Computed values

When Zn₂Ag₃Ba (P6/mmm) is calculated with r2SCAN+rVV10, the magnetization M is 0.00 μB per atom.
When Hf₂Y₃N₄ (C2/m) is calculated with DFT (r2SCAN), the magnetization M is 0.00 μB per atom.